Q: What does r²SCAN+U give for V3O3Cl2F in I4/m?
A: The modulus of elasticity in shear is 25 GPa and the elastic modulus (E) is 60 GPa.

Task: estimate the r2SCAN result for Ba2BeTe3 in Pnma.
Answer: modulus of elasticity in shear 17 GPa and elastic modulus (E) 43 GPa

Q: What does r2SCAN give for orthorhombic PbP2N4 in Ama2?
A: The modulus of elasticity in shear is 84.9 GPa and the elastic modulus (E) is 215 GPa.

Q: What does r²SCAN+rVV10 give for orthorhombic Nb4PTe4 in Pbam?
A: The modulus of elasticity in shear is 19 GPa and the elastic modulus (E) is 46 GPa.

Task: estimate the PBEsol result for tetragonal Li2Rh3Al5 in I4/m.
Answer: modulus of elasticity in shear 74 GPa and elastic modulus (E) 190 GPa

Q: What does r2SCAN give for rhombohedral Ga3Rh5O12 in R3?
A: The modulus of elasticity in shear is 104 GPa and the elastic modulus (E) is 273 GPa.

Q: What does r²SCAN+rVV10 give for hexagonal magnesium hydroxybromide (Mg(OH)Br) in P6_3mc?
A: The modulus of elasticity in shear is 27 GPa and the elastic modulus (E) is 68 GPa.

Task: estimate the r²SCAN+rVV10 result for triclinic Ca9Sn3Si4O16I8 in P1.
Answer: modulus of elasticity in shear 13 GPa and elastic modulus (E) 33 GPa